First-principles data

In2Se in P-3m1 by r²SCAN (remark: without LO-TO splitting) → highest optical phonon frequency at Γ 124 1/cm
YCuAu$_2$ in No. 123 by TM → theoretical energy gap 0.00 eV
ZrTiPt2Si2 in P-4m2 by GGA-PBEsol → minimum optical phonon frequency ω$_{min}$ at the Γ point (imaginary modes negative) 104.9 1/cm
BaMg$_6$Al$_2$ in No. 123 by HSE → theoretical energy gap 0.00 eV
Na$_2$ScPS$_4$ in No. 10 by GGA-PBEsol → volume per atom 19.0 Å3/atom
CsPb2F5 in I4/mmm, -1.6% uniaxial strain along [100] by DD-r2SCANH → theoretical direct band gap 6.415 eV
AuAgSn in No. 129 by r²SCAN → intrinsic resistivity at 300 K 11.4 μΩ-cm
W$_2$GaP in No. 99, in the unit cell of W$_2$SiP by r²SCAN → mean nearest-neighbour distance 2.549 angstrom, avg. NN distance at the Ga site (9 neighbors) 2.631 angstrom